* TeSe2 in C2, at a pressure of 8 GPa: r2SCAN+D3(BJ) (remark: doubtful: two programs disagree under rev-vdW-DF2) shortest distance from Te to its first shell of neighbours 2.773 Å, longest distance from Te to its first shell of neighbours 2.773 Å